Calculated properties

NiSi2 (space group Fm-3m), Re substituting for Ni, 1 in 8 by r²SCAN+rVV10 => ΔE_sub 1.24 eV
Al2NiIr2MnHf2 (space group P-4m2) by GGA-PBEsol => volume 14.5 A^3/atom